First-principles data

PET-OMat-S (machine-learned potential) run on Ba2 O6 Sn1 Zr1 (P4/mmm, no. 123), -3% uniaxial deformation along [001], cell otherwise fixed finished: E_strained − E_unstrained = 12.66 meV/atom, uniaxial stress σ (positive in tension) = -9.524 GPa
MACE-MPA-0 (machine-learned potential) run on N1 Nb1 Ru1 (P3m1, no. 156) (remark: doubtful: it relaxed to a cell whose proportions differ from the given one's by over 8%) finished: single-crystal elastic constant C44 = 61.32 GPa, polycrystalline Poisson's ratio ν (Hill average) = 0.414, polycrystalline longitudinal sound velocity = 5.315 km s⁻¹, vt (polycrystal) = 2.038 km s⁻¹, Debye temperature derived from elastic moduli = 297.7 K